{"compound": "orthorhombic Cr2MoSi6", "space_group": "C222", "method": "DFT (LDA)", "calculated VBM–CBM gap [eV]": 0.18}
{"compound": "rhombohedral GaInSe2", "space_group": "R3m", "method": "PBE+D3(BJ)", "m_h* (harmonic average over directions) [m_0]": 0.119}
{"compound": "orthorhombic Al2Ba3Si2", "space_group": "Immm", "system": "under biaxial strain of +0.5% in the (001) plane", "method": "DFT-r2SCAN", "electronic DOS in a window of about ±0.2 eV centered on the Fermi energy [states/eV per atom]": 0.391, "energy difference ΔE with respect to the unstrained lattice [meV atom⁻¹]": 0.296, "avg. in-plane stress (+ = tension) [GPa]": 0.398}
{"compound": "orthorhombic NiSi (nickel monosilicide)", "space_group": "Pmmn", "system": "under biaxial strain of +1.2% in the (001) plane", "method": "PW91", "electronic DOS in a window of about ±0.2 eV centered on the Fermi energy [states/eV per atom]": 0.294, "mean Fermi velocity ⟨v_F⟩ [10⁵ m/s]": 5.688, "energy difference ΔE with respect to the unstrained lattice [meV atom⁻¹]": 3.335, "avg. in-plane stress (+ = tension) [GPa]": 3.785}